DFT results

crystal, symmetry, case, theory, V/N [Å^3/atom]
FeCo2Pd, P3m1, -, DFT-LDA, 11.5
Fe3W2Si, #194, parallel magnetic moments, rMS-RPBEl, 12.3
TiPb2O4, #139, -, HSE06 hybrid DFT, 14.0
ScTa3, Fm-3m, -, BEEF-vdW, 19.1